When rutile TiO2 with 1 Ti replaced by Al and 1 interstitial hydrogen in a supercell of 8 formula units (most stable ordering in the search, (001) layer under -2% equibiaxial strain, P1 phase, a ≤ b along the ideal rutile axes) is calculated with r2SCAN+rVV10 (remark: not checked against measurements; undoped rutile TiO2 comes out much too soft; includes local shifts around the defects), the mean polar displacement of Ti along a is 0.029 Å, the mean polar displacement of Ti along b is 0.008 Å, the mean polar displacement of Ti along c is 0.046 Å and the ionic polarization from formal charges is 8.9 μC/cm².
We ran r2SCAN+rVV10 on a perovskite SrTiO3/BaTiO3 (110) superlattice (1 and 3 cation planes in turn, stress-free, space group Pm, pseudocubic axes a ≤ b) (remark: not checked against measurements; omits the quantum motion that keeps real SrTiO3 non-polar) and found that its mean polar displacement of Ti along a is 0.099 Å, its mean polar displacement of Ti along b is 0.099 Å and its mean polar displacement of Ti along c is 0.079 Å.
When perovskite SrTiO3 with 3 Ba for Sr in 4 formula units (lowest arrangement found, (110) film at -2% biaxial strain, space group Pmm2, pseudocubic axes a ≤ b) is calculated with LDA (remark: not checked against measurements; for one orientation of the dopants; omits the quantum motion that keeps real SrTiO3 non-polar; includes local shifts around the defects), the mean polar displacement of Ti along a is 0.071 Å, the mean polar displacement of Ti along b is 0.071 Å and the mean polar displacement of Ti along c is 0.000 Å.
We ran PBEsol on TiO2 (anatase, 16 f.u.) with O partially replaced by 1 N and 1 F (most stable configuration found, fully relaxed cell, orthorhombic Pmm2, parent anatase axes with a ≤ b) (remark: not checked against measurements; includes local shifts around the defects) and found that its mean polar displacement of Ti along a is 0.000 Å, its mean polar displacement of Ti along b is 0.000 Å, its mean polar displacement of Ti along c is 0.010 Å and its ionic polarization from formal charges is 1.9 μC/cm².
We ran r2SCAN+rVV10 on SrTiO3 with the perovskite structure ((001) film at +2% biaxial strain, space group Ima2, pseudocubic axes a ≤ b) (remark: not checked against measurements; omits the quantum motion that keeps real SrTiO3 non-polar) and found that its mean polar displacement of Ti along a is 0.115 Å, its mean polar displacement of Ti along b is 0.115 Å and its mean polar displacement of Ti along c is 0.000 Å.
We ran PBEsol on rutile TiO2 with 2 Ti replaced by Al and 1 oxygen vacancy in a supercell of 16 formula units (lowest-energy config. found, (001) film, ε_biaxial = 0%, SG Cm, ideal rutile axes a ≤ b) (remark: not checked against measurements; functionals disagree on whether it's polar; undoped rutile TiO2 comes out much too soft; includes local shifts around the defects) and found that its mean polar displacement of Ti along a is 0.036 Å, its mean polar displacement of Ti along b is 0.036 Å and its mean polar displacement of Ti along c is 0.035 Å.
We ran r2SCAN+rVV10 on rutile TiO2 with 2 Al for Ti and 1 O vacancy in 16 formula units (lowest arrangement found, (110) film clamped to the lattice of IrO2, space group Cm, the ideal rutile cell's axes a ≤ b) (remark: not checked against measurements; the rutile cell can't hold a distortion that may lower it; for one orientation of the dopants; undoped rutile TiO2 comes out much too soft; includes local shifts around the defects) and found that its mean polar displacement of Ti along a is 0.045 Å, its mean polar displacement of Ti along b is 0.045 Å and its mean polar displacement of Ti along c is 0.144 Å.
When TiO2 (rutile) ((111) film at -3% biaxial strain, space group Cm, the ideal rutile cell's axes a ≤ b) is calculated with PBEsol (remark: not checked against measurements; functionals disagree on how polar it is; undoped rutile TiO2 comes out much too soft), the mean polar displacement of Ti along a is 0.041 Å, the mean polar displacement of Ti along b is 0.041 Å and the mean polar displacement of Ti along c is 0.035 Å.
We ran LDA on anatase TiO2 with 2 Sc for Ti and 1 O vacancy in 16 formula units (lowest arrangement found, stress-free, space group Pm, the ideal anatase cell's axes a ≤ b) (remark: not checked against measurements; includes local shifts around the defects) and found that its mean polar displacement of Ti along a is 0.000 Å, its mean polar displacement of Ti along b is 0.003 Å, its mean polar displacement of Ti along c is 0.003 Å and its ionic polarization from formal charges is 0.6 μC/cm².
We ran LDA on rutile TiO2 with 1 Ti replaced by Ca and 1 oxygen vacancy in a supercell of 16 formula units (lowest arrangement found, stress-free, space group Fmm2, the ideal rutile cell's axes a ≤ b) (remark: not checked against measurements; the rutile cell can't hold a distortion that may lower it; undoped rutile TiO2 comes out much too soft; includes local shifts around the defects) and found that its mean polar displacement of Ti along a is 0.036 Å, its mean polar displacement of Ti along b is 0.036 Å and its mean polar displacement of Ti along c is 0.000 Å.
When anatase TiO2 with 2 Dy for Ti and 1 O vacancy in 16 formula units (lowest arrangement found, stress-free, space group P1, the ideal anatase cell's axes a ≤ b) is calculated with r2SCAN+rVV10 (remark: not checked against measurements; the anatase cell is probably only metastable; functionals disagree on whether it's polar; includes local shifts around the defects), the mean polar displacement of Ti along a is 0.007 Å, the mean polar displacement of Ti along b is 0.009 Å and the mean polar displacement of Ti along c is 0.012 Å.
When TiO2 (anatase, 8 f.u.) with Ti partially replaced by 2 In and 1 W (lowest-energy configuration found, zero stress, space group P1, axes of the ideal anatase cell with a ≤ b) is calculated with LDA (remark: not checked against measurements; includes local shifts around the defects), the mean polar displacement of Ti along a is 0.020 Å, the mean polar displacement of Ti along b is 0.017 Å and the mean polar displacement of Ti along c is 0.014 Å.
We ran PBEsol on a perovskite SrTiO3 supercell of 4 formula units with 1 Sr replaced by Ti and another 1 Sr removed (stress-free P1 cell, most stable ordering found, pseudocubic frame with a ≤ b ≤ c) (remark: not checked against measurements; omits the quantum motion that keeps real SrTiO3 non-polar; includes local shifts around the defects) and found that its mean polar displacement of Ti along a is 0.121 Å, its mean polar displacement of Ti along b is 0.089 Å, its mean polar displacement of Ti along c is 0.503 Å and its ionic polarization from formal charges is 76.9 μC/cm².
We ran LDA on anatase TiO2 with 1 Al for Ti and 1 Cl for O in 16 formula units (lowest arrangement found, stress-free, space group P1, the ideal anatase cell's axes a ≤ b) (remark: not checked against measurements; includes local shifts around the defects) and found that its mean polar displacement of Ti along a is 0.027 Å, its mean polar displacement of Ti along b is 0.011 Å and its mean polar displacement of Ti along c is 0.023 Å.
When perovskite SrTiO3 with 1 Ca for Ti and 1 O vacancy in 8 formula units (lowest arrangement found, stress-free, space group P1, pseudocubic axes a ≤ b ≤ c) is calculated with LDA (remark: not checked against measurements; omits the quantum motion that keeps real SrTiO3 non-polar; includes local shifts around the defects), the mean polar displacement of Ti along a is 0.028 Å, the mean polar displacement of Ti along b is 0.047 Å and the mean polar displacement of Ti along c is 0.040 Å.
When rutile TiO2 with 1 Ti replaced by Lu and 1 interstitial hydrogen in a supercell of 8 formula units (lowest-energy config. found, stress = 0, SG P1, ideal rutile axes, a ≤ b) is calculated with LDA (remark: not checked against measurements; undoped rutile TiO2 comes out much too soft; includes local shifts around the defects), the mean polar displacement of Ti along a is 0.056 Å, the mean polar displacement of Ti along b is 0.029 Å, the mean polar displacement of Ti along c is 0.007 Å and the ionic polarization from formal charges is 11.3 μC/cm².
When Sr-doped anatase TiO2 with 1 Sr on the Ti sublattice and 2 H at interstitial sites per 16 f.u. (lowest-energy configuration found, zero stress, space group C2, axes of the ideal anatase cell with a ≤ b) is calculated with PBEsol (remark: not checked against measurements; includes local shifts around the defects), the mean polar displacement of Ti along a is 0.019 Å, the mean polar displacement of Ti along b is 0.019 Å, the mean polar displacement of Ti along c is 0.000 Å and the ionic polarization from formal charges is 2.7 μC/cm².
When perovskite SrTiO3 with 4 Ba for Sr in 8 formula units (one quasi-random cell, (001) film at +2% biaxial strain, space group Ama2, pseudocubic axes a ≤ b) is calculated with LDA (remark: not checked against measurements; for one orientation of the dopants; omits the quantum motion that keeps real SrTiO3 non-polar; includes local shifts around the defects), the mean polar displacement of Ti along a is 0.121 Å, the mean polar displacement of Ti along b is 0.121 Å and the mean polar displacement of Ti along c is 0.000 Å.
When perovskite-phase CaTiO3 with 2 yttrium substituted for titanium and 1 oxygen vacancy for every 8 formula units (stress-free P1 cell, most stable ordering found, pseudocubic frame with a ≤ b ≤ c) is calculated with r2SCAN+rVV10 (remark: not checked against measurements; includes local shifts around the defects), the mean polar displacement of Ti along a is 0.025 Å, the mean polar displacement of Ti along b is 0.092 Å and the mean polar displacement of Ti along c is 0.094 Å.
We ran PBEsol on Ruddlesden-Popper Sr4Ti3O10 with 2 La for Sr and 2 Al for Ti in 2 formula units (lowest arrangement found, stress-free, space group P1, the ideal Ruddlesden-Popper cell's axes a ≤ b) (remark: not checked against measurements; functionals disagree on whether it's polar; includes local shifts around the defects) and found that its mean polar displacement of Ti along a is 0.001 Å, its mean polar displacement of Ti along b is 0.001 Å and its mean polar displacement of Ti along c is 0.015 Å.
When rutile TiO2 with 2 Ti replaced by Al and 1 oxygen vacancy in a supercell of 8 formula units (lowest-energy config. found, (110) film strained to match SnO2, s.g. P1, ideal rutile axes a ≤ b) is calculated with LDA (remark: not checked against measurements; undoped rutile TiO2 comes out much too soft; includes local shifts around the defects), the mean polar displacement of Ti along a is 0.002 Å, the mean polar displacement of Ti along b is 0.027 Å and the mean polar displacement of Ti along c is 0.094 Å.
When perovskite SrTiO3 with 1 La for Sr and 1 Al for Ti in 4 formula units (lowest arrangement found, (001) film at +2% biaxial strain, space group P1, pseudocubic axes a ≤ b) is calculated with LDA (remark: not checked against measurements; functionals disagree on how polar it is; for one orientation of the dopants; its symmetry isn't settled; omits the quantum motion that keeps real SrTiO3 non-polar; includes local shifts around the defects), the mean polar displacement of Ti along a is 0.030 Å, the mean polar displacement of Ti along b is 0.013 Å and the mean polar displacement of Ti along c is 0.007 Å.
When rutile TiO2 with 1 Ti replaced by Y and 1 interstitial hydrogen in a supercell of 16 formula units (lowest-energy config. found, stress = 0, SG P1, ideal rutile axes, a ≤ b) is calculated with r2SCAN+rVV10 (remark: not checked against measurements; the rutile cell can't hold a distortion that may lower it; undoped rutile TiO2 comes out much too soft; includes local shifts around the defects), the mean polar displacement of Ti along a is 0.020 Å, the mean polar displacement of Ti along b is 0.016 Å and the mean polar displacement of Ti along c is 0.026 Å.
We ran r2SCAN+rVV10 on BaTiO3 with the perovskite structure ((111) film at 0% biaxial strain, space group Cm, pseudocubic axes a ≤ b ≤ c) (remark: not checked against measurements; functionals give different space groups) and found that its mean polar displacement of Ti along a is 0.094 Å, its mean polar displacement of Ti along b is 0.112 Å and its mean polar displacement of Ti along c is 0.112 Å.
We ran r2SCAN+rVV10 on TiO2 (anatase, 16 f.u.) with Ti partially replaced by 1 Y and 1 Ta (lowest-energy configuration found, zero stress, space group P1, axes of the ideal anatase cell with a ≤ b) (remark: not checked against measurements; includes local shifts around the defects) and found that its mean polar displacement of Ti along a is 0.011 Å, its mean polar displacement of Ti along b is 0.007 Å and its mean polar displacement of Ti along c is 0.003 Å.